First-principles data

Yb₄Zr₃O₁₂ in P1, #1 was studied in r²SCAN, where its electrons per atom (filled shells, O 2p) equals 4.9 and its band centre from the valence band top (filled shells, O 2p) equals -2.61 eV.
Within r²SCAN, SrMgIn2 in Pnma is found to have an electrons per atom (filled shells, In 5s) of 1.4, a band centre from the Fermi level (filled shells, In 5s) of -5.78 eV, an electrons per atom (filled shells, In 5p) of 2.8 and a band centre from the Fermi level (filled shells, In 5p) of -2.40 eV.